{"formula": "orthorhombic La2CoO4", "sg": "Cmce", "case": "neutral O vacancy (6-fold site), 28-atom cell", "xc": "r²SCAN", "remark": "doubtful: a label or description may not fit the structure that was computed", "mean outward shift of the defect site's first shell of neighbours [Å]": -0.173}